## BiPaS4 [C2/m]
DFT-r2SCAN results
Eg (r2SCAN, no SOC): 1.63 eV

## ordered SrI1.5Br0.5 [C2/m]
DFT-r2SCAN results
Eg (r2SCAN, no SOC): 4.30 eV

## C5H9FN2O3 [P212121]
DFT-r2SCAN results
Eg (r2SCAN, no SOC): 5.06 eV

## Rb2Ag2ZrS4 [C222]
DFT-r2SCAN results
Eg (r2SCAN, no SOC): 2.42 eV